compound  theory  remark  result
Cr(111) with a PtSi(101) overlayer  r2SCAN+rVV10  -  work of separation 3.99 J/m²; shortest distance across 2.42 Å; contact potential 1.33 eV
Bi$_{2}$Te$_{3}$(0001) with a Sr$_{4}$As$_{2}$O(101) overlayer  r2SCAN+rVV10  -  work of separation 0.592 J/m²; shortest distance across 2.65 Å; interface dipole -1.62 eV
Cu(111) with a NdGa$_{2}$(0001) overlayer  r2SCAN+rVV10  -  work of separation 2.77 J/m²; shortest distance across 2.55 Å; contact potential -0.870 eV
Te$_{2}$SO$_{7}$(010) with a BaHBr(001) overlayer  r2SCAN+rVV10  -  work of separation 0.239 J/m²; shortest distance across 2.81 Å; interface dipole 0.615 eV
CaSO$_{4}$(001) with an AgGaTe$_{2}$(101) overlayer, coincidence cell 2  r2SCAN+rVV10  -  work of separation 0.182 J/m²; shortest distance across 2.66 Å; interface dipole 0.0368 eV
CrB(111) with a TbMg(100) overlayer  r2SCAN+rVV10  -  work of separation 3.30 J/m²; shortest distance across 2.46 Å; contact potential -2.22 eV
BaCu$_{2}$O$_{2}$(001) with an orthorhombic SrZrO$_{3}$(010) overlayer  r2SCAN+rVV10  -  work of separation 2.48 J/m²; shortest distance across 1.97 Å; interface dipole 0.889 eV
TaN-terminated Ta$_{2}$N(11$\bar{2}$1) with an Au(111) overlayer  r2SCAN+rVV10  -  work of separation 3.08 J/m²; contact angle 0 degrees; spacing 2.26 Å
Cu(100) with a ZrTe$_{3}$(101) overlayer, coincidence cell 4  r2SCAN+rVV10  -  work of separation 1.41 J/m²; shortest distance across 2.42 Å; contact potential 0.155 eV
BAs(111)B with a SrIn$_{2}$P$_{2}$(0001) overlayer  r2SCAN+rVV10  -  work of separation 1.93 J/m²; shortest distance across 1.92 Å; interface dipole -0.675 eV
Ba$_{2}$OTe(001) with a SrSb$_{2}$O$_{6}$(10$\bar{1}$2) overlayer  r2SCAN+rVV10  -  work of separation 1.06 J/m²; shortest distance across 2.56 Å; interface dipole 2.22 eV
YPt$_{2}$(111) with a ScPt(111) overlayer  r2SCAN+rVV10  -  work of separation 2.88 J/m²; shortest distance across 2.55 Å; contact potential 0.554 eV
InSe(0001) (P$\bar{6}$m2) with a NbSi$_{2}$(0001) overlayer  r2SCAN+rVV10  this method failed a lab check: work of separation  work of separation 0.602 J/m²
I4/mcm CuAl2(110) on P63/mmc PtSn(10-10)  r2SCAN+rVV10  -  work of separation 1.92 J/m²; shortest distance across 2.53 Å; contact potential -0.153 eV
Fm-3m Al(110) on P2/c YTaO4(001), fit 4  r2SCAN+rVV10  this method failed a lab check: work of separation  work of separation 1.10 J/m²
Ta(100) with a V$_{3}$Ge(100) overlayer  r2SCAN+rVV10  -  work of separation 4.93 J/m²; shortest distance across 2.66 Å; contact potential -0.215 eV
body-centered cubic W(100) with an ErSb(100) overlayer, coincidence cell 2  r2SCAN+rVV10  -  work of separation 3.90 J/m²; shortest distance across 2.89 Å; contact potential -0.348 eV
BeTe(110) with a rhombohedral InSe(0001) overlayer, coincidence cell 3  r2SCAN+rVV10  -  work of separation 0.174 J/m²; shortest distance across 3.65 Å; interface dipole 0.0933 eV
HfS$_{2}$(0001) with a FeBO$_{3}$(0001) overlayer  r2SCAN+rVV10  -  work of separation 0.215 J/m²; shortest distance across 2.86 Å; interface dipole 0.0758 eV
MgWO$_{4}$(11$\bar{1}$) with a Hf$_{2}$S(10$\bar{1}$2) overlayer  r2SCAN+rVV10  this method failed a lab check: work of separation  work of separation 3.19 J/m²
Imma MgB7(001) on P63mc InN(10-10)  r2SCAN+rVV10  -  work of separation 3.65 J/m²; shortest distance across 1.47 Å; interface dipole 0.0958 eV
Pm-3m CsBr(100) on Pm-3m BaSnO3(100), fit 3  r2SCAN+rVV10  -  work of separation 0.424 J/m²; shortest distance across 3.12 Å; interface dipole -1.69 eV
Cmc21 MoP2(010) on Fm-3m Cu(100)  r2SCAN+rVV10  -  work of separation 2.27 J/m²; shortest distance across 2.24 Å; contact potential 0.292 eV
CaF$_{2}$(111) with a Ti(0001) overlayer  r2SCAN+rVV10  this method failed a lab check: work of separation  work of separation 0.753 J/m²
WSe$_{2}$(0001) with a CsAu(110) overlayer  r2SCAN+rVV10  -  work of separation 0.352 J/m²; shortest distance across 3.53 Å; interface dipole -0.729 eV
C2/c Ta2O5(110) on Fm-3m NaCl(110), fit 3  r2SCAN+rVV10  -  work of separation 0.671 J/m²; shortest distance across 2.25 Å; interface dipole 0.335 eV
P6/mmm NbB2(11-20) on Cmcm Hf3AlN(021)  r2SCAN+rVV10  -  work of separation 4.78 J/m²; shortest distance across 2.31 Å; contact potential 0.461 eV
polar orthorhombic hafnia-structured HfO$_{2}$(110) with a Ru(0001) overlayer  r2SCAN+rVV10  this method failed a lab check: a work of adhesion's change between two substrates  work of separation 1.99 J/m²; work of adhesion (at most twice the metal's surface energy) 1.99 J/m²; contact angle 113 degrees
ThO$_{2}$(111) with a Bi$_{2}$Se$_{3}$(0001) overlayer  r2SCAN+rVV10  -  work of separation 0.431 J/m²; shortest distance across 3.42 Å; interface dipole -0.251 eV
P63/mmc Cd(0001) on Ia-3 Lu2O3(110)  r2SCAN+rVV10  this method failed a lab check: work of separation  work of separation 0.821 J/m²
MnAs(10$\bar{1}$1) with a PtTe$_{2}$(0001) overlayer  r2SCAN+rVV10  -  work of separation 1.00 J/m²; shortest distance across 2.65 Å; contact potential 0.962 eV
InSb(111)B with a MgBe$_{2}$N$_{2}$(0001) overlayer, coincidence cell 2  r2SCAN+rVV10  -  work of separation 0.513 J/m²; shortest distance across 2.15 Å; interface dipole -0.489 eV